DFT results

According to DFT-r2SCAN, a neutral V_Ga center (site 2 of 2) in GaBSb2 [P3m1] (simulation box of 32 atoms) has a mean outward shift of the defect site's first shell of neighbours of -0.303 Å and a largest shift of a host atom of 0.343 Å.
At the WC level, α-Bi(10-11) surface (7.6 Å thin film) (remark: doubtful) shows a density of states within about 0.2 eV of the Fermi level of 0.189 states/eV per atom.
According to revPBE+D3(BJ), a neutral Cu-on-In antisite in Cu2InAlO4 [P-3m1] (32-atom cell) (remark: doubtful: the moment doesn't fit the electron count, so bands are partly filled on this k-mesh) has a net spin moment of the cell of 1.799 μB and a largest spin moment on one atom of 0.710 μB.
According to LAK, W3MoGe3Si5 [Cm] has a density of states within about 0.4 eV of the Fermi level of 0.108 states/eV per atom.